Computed values

- Si$_{2}$ adsorbed on the Ru(0001) surface: optB88-vdW//rev-vdW-DF2 (remark: the same calculation in rev-vdW-DF2 missed its lab check; an adsorbate's atoms are at most weakly bonded to each other) formation energy (against SiH4(g) and H2(g)) -2.09 eV
- MoCp(NO) adsorbed on Mo(321): r²SCAN+rVV10//rev-vdW-DF2 (remark: the same calculation in rev-vdW-DF2 missed its lab check; some starts fell apart, so it may be short-lived) formation energy (against Mo(s), CH4(g), NH3(g), H2O(g) and H2(g)) 4.87 eV
- SiH$_{3}$SiH$_{2}$ on Si-terminated C54 TiSi$_{2}$(111) with preadsorbed N(CH$_{3}$)$_{2}$ (3.7 nm⁻²), in-plane cell area 1.36 nm²: optB88-vdW//rev-vdW-DF2 (remark: the same calculation in rev-vdW-DF2 missed its lab check on clean surfaces) formation energy (against SiH4(g) and H2(g)) -0.15 eV, change in adsorption energy from the clean surface (positive if weaker) 0.33 eV
- an interstitial N2 molecule in amorphous InGaZnO4, mean over sites beside voids, Fermi level at the conduction band minimum, against N2 gas: HSE06 (relaxed in HSE06) (remark: a learned potential made the glass; not checked against measurements; without dispersion) formation energy (charge 0) 1.21 eV
- adsorbed CH$_{2}$CH on the Mo–Si-terminated t-MoSi$_{2}$(110) surface (t = tetragonal): RPBE//rev-vdW-DF2 (remark: the same calculation in rev-vdW-DF2 missed its lab check) formation energy (against CH4(g) and H2(g)) 2.31 eV
- interstitial N$_{2}$ in amorphous InGaZnO_x (In:Ga:Zn = 5:1:3), adjacent to a void, where the 0 charge state is an intact N$_{2}$ molecule with one N coordinated to no cation and the other to Zn at 2.48 Å, E$_{F}$ at the conduction band edge, with respect to gaseous N$_{2}$: HSE06 (relaxed in HSE06) (remark: a learned potential made the glass; not checked against measurements; without dispersion; one site in one model) formation energy (charge 0) 1.04 eV
- P2 adsorbed on Rh(211): RPBE//rev-vdW-DF2 (remark: the same calculation in rev-vdW-DF2 missed its lab check; a pose with a barely broken bond is lower; some starts fell apart, so it may be short-lived) formation energy (against PH3(g) and H2(g)) -3.35 eV
- Ir (Fm-3m), neutral Ir vacancy: RPBE on r²SCAN geometries (remark: not checked against measurements) formation energy 1.48 eV
- self-trapped holes (a peroxide at charge +2) in amorphous In-Ga oxide (In:Ga = 2:1), on atoms within a few Å of an O site at the top of the valence band, originally bonded to Ga at 1.86 Å, Ga at 1.87 Å, In at 2.15 Å, Fermi level at the conduction band minimum, against the perfect film: DD-PBE0 (remark: a learned potential made the glass; not checked against measurements, and a related check on crystals missed; one site in one model) formation energy (charge +2) 3.30 eV